oxygen vacancy in amorphous In–Ga–Zn–O (In:Ga:Zn = 1:3:2), average over samples
functional: r²SCAN + transition-state theory
remark: a learned potential made the glass; not checked against measurements
lg(D / cm² s⁻¹) at 100 °C for q = +2: -21.8
lg(D / cm² s⁻¹) at 200 °C for q = +2: -17.6
lg(D / cm² s⁻¹) at 300 °C for q = +2: -14.8
lg(D / cm² s⁻¹) at 400 °C for q = +2: -12.8

fluorinated monoclinic ZrO2(-111), with 18.0 F per nm², etch step *ZrF5 + HCl(g) → *ZrF5-Cl + H (on 1 O) (HCl splitting its H-Cl bond), 1.33 nm² surface cell
functional: HSE06-D3(BJ)//r²SCAN+rVV10
remark: not checked against measurements; the surface is metastable, as it has a lower form
adsorption energy of the pre-reaction complex (negative if exothermic): -0.39 eV

bare RuAl (110) substrate, C atom (in C2H5Zn; bonded to 2 H, C and Zn) of reacted ZnEt2 (split into C2H5Zn (on Ru) and C2H5 (on Ru)), surface coverage 1.00 nm⁻²
functional: PBEsol ΔSCF on r²SCAN+rVV10 geometries
remark: its lab check passed, but had no case like this; other products may be lower
E$_B$(C 1s) (E$_F$ = 0, calibrated to one experimental line): 283.33 eV

the aqueous equilibrium [TaF4(OH)2]⁻ ⇌ [TaOF4(OH)]²⁻ + H⁺
functional: ωB97M-V/C-PCM//B3LYP-D4 with no outer waters and a literature proton hydration energy
remark: the same calculation in ωB97M-V/SMD missed its lab check
negative base-10 logarithm of the acid dissociation constant at 25 °C: 11.0